{"formula": "amorphous InGaZnO_x (In/Ga/Zn molar ratio 2/3/1)", "case": "O atom (bonded to 1 In and 2 Ga; 2.55 Å from the defect) at interstitial H (charge -1; as a hydroxyl; nearest metals Ga at 2.4 Å, In at 2.6 Å, Ga at 2.6 Å, In at 3.0 Å and Zn at 3.1 Å)", "xc": "r2SCAN", "remark": "such values missed their lab check; a learned potential made the glass; metals trap two of the electrons, and in HSE06 such forms are almost never as stable as charge +1", "quadrupole coupling C_Q of ¹⁷O [MHz]": 5.36, "field-gradient asymmetry η": 0.32}
{"formula": "antiparallel PtSe₂/ZrS₂ heterobilayer with AbC AcB stacking (PtSe₂ on top)", "case": "sites lettered from the bottom, anions in capitals, strained to a common lattice", "xc": "HSE06 on r2SCAN+rVV10 geometries", "remark": "not checked against measurements", "valence band maximum relative to the vacuum above (at Γ) [eV]": -6.083, "share of the valence band maximum on layer 1 from the bottom [%]": 0.00, "share of the valence band maximum on layer 2 from the bottom [%]": 100, "conduction band minimum relative to the vacuum above (at M) [eV]": -5.113, "share of the conduction band minimum on layer 1 from the bottom [%]": 99, "share of the conduction band minimum on layer 2 from the bottom [%]": 1}
{"formula": "gas-phase dissociative ionization e⁻ + Mo(PMe3) → Mo⁺ + PMe3 + 2 e⁻", "xc": "CCSD(T)//ωB97X-D3(BJ)", "remark": "not checked against measurements; a ground state's spin is unsure", "thermochemical threshold energy at 0 K [eV]": 7.51}
{"formula": "the gas-phase ion-pair formation e⁻ + AlHMe → AlH⁺ + CH3⁻ + e⁻", "xc": "ωB97M-V//ωB97X-D3(BJ)", "remark": "not checked against measurements", "thermochemical threshold energy at 0 K [eV]": 9.99}